Calculated properties

- bare anatase TiO2(101), S atom (bonded to 2 C, and to Ti of the surface) of intact adsorbed thiophene, coverage 0.86 per nm²: PBEsol ΔSCF on r²SCAN+rVV10 geometries (remark: not checked against measurements) core-level S 2p3/2 binding-energy shift (relative to S bonded to 2 C in gaseous thiophene) -0.44 eV